{"formula": "CoCuAl2", "sg": "Pmn21", "case": "(100) surface, 6.2 Å film", "xc": "PET-OMat-S (machine-learned potential)", "surface energy [J/m²]": 1.4}
{"formula": "NaHg2", "sg": "P6/mmm", "case": "(10-10) surface, 4.5 Å film", "xc": "PET-OMAD-S (machine-learned potential)", "surface energy [J/m²]": 0.5}
{"formula": "moncheite (PtTe₂)", "case": "(101̄0) facet, film thickness 7.0 Å", "xc": "PBE", "remark": "doubtful: it includes the strain energy of another functional's geometry", "surface energy [J/m²]": 0.3}
{"formula": "InPb4Te5", "sg": "I4/mmm", "case": "(110) surface, 6.4 Å film", "xc": "PBEsol", "surface energy [J/m²]": 0.2}
{"formula": "Cd₄S₃Se", "sg": "P3m1", "case": "(112̄0) facet, film thickness 10.6 Å", "xc": "PET-OMAD-S (machine-learned potential)", "surface energy [J/m²]": 0.4}
{"formula": "RuPdSi4", "sg": "R-3m", "case": "(11-20) surface, 6.1 Å film", "xc": "r²SCAN", "remark": "doubtful: it includes the strain energy of another functional's geometry", "surface energy [J/m²]": 1.3}
{"formula": "VWSi₄", "sg": "Cmmm", "case": "(010) facet, film thickness 7.8 Å", "xc": "PET-OMat-S (machine-learned potential)", "surface energy [J/m²]": 2.2}
{"formula": "Ti₂HfCN₂", "sg": "Immm", "case": "(010) facet, film thickness 4.4 Å", "xc": "r²SCAN", "surface energy [J/m²]": 1.7}
{"formula": "C1b MnCoSb", "case": "(110) facet, film thickness 10.3 Å", "xc": "PBE", "surface energy [J/m²]": 1.4}
{"formula": "PtNiGeSi", "sg": "P2₁/m", "case": "(010) facet, film thickness 5.3 Å", "xc": "PBEsol", "surface energy [J/m²]": 1.7}
{"formula": "FeCoNi2", "sg": "Pmm2", "case": "(110) surface, 4.1 Å film", "xc": "MEAM (force field)", "surface energy [J/m²]": 1.8}
{"formula": "orthorhombic NiGe", "sg": "Pnma", "case": "(001) surface, 8.6 Å film", "xc": "PBEsol", "surface energy [J/m²]": 1.7}